DFT results

zinc-blende GaAs (space group F-43m), interstitial As, net spin 0 μB at charge +1 and 1 μB at charge 0, in a metastable form at charge +1 | r2SCAN meta-GGA (remark: this method missed its lab check) | trap level Et − Ev (+/0) 0.15 eV | trap depth Ec − Et (+/0) 0.81 eV